First-principles data

Formula & System & Method & Remark & Desorption energy of the etch product [eV] \\
\hline
fluorinated α-Al$_{2}$O$_{3}$(0001) with 10.2 F/nm² & reaction Al(NMe3)* + 3 F* → Al vacancy + AlF3(NMe3)(g) at a top Al atom (originally bonded to 3 F and 3 O), in a rebuilt form of the surface, 1.37 nm² cell & r2SCAN+rVV10 & not checked against measurements; a state may be metastable; the surface has many rebuilt forms, and lower ones may exist & 4.50 \\
α-AlF3(01-12) at its sixfold site & reaction Al(N2H4)2* + 3 F* → Al vacancy + AlF3(N2H4)2(g) at a top Al atom (originally bonded to 6 F), 1.92 nm² cell & HSE06-D3(BJ)//r2SCAN+rVV10 & not checked against measurements; a state may be metastable & 4.95 \\